MACE-MPA-0 (machine-learned potential) predicts that tetragonal Ba2Zn2As2O (No. 139) (remark: without LO-TO splitting) has a highest-frequency Γ mode without LO–TO splitting of 288 cm-1.

SevenNet-l3i5 (machine-learned potential) predicts that orthorhombic ordered Mg0.5Hg0.5S0.75Te0.25 (No. 47) (remark: without LO-TO splitting) has a highest-frequency Γ mode without LO–TO splitting of 230 cm-1.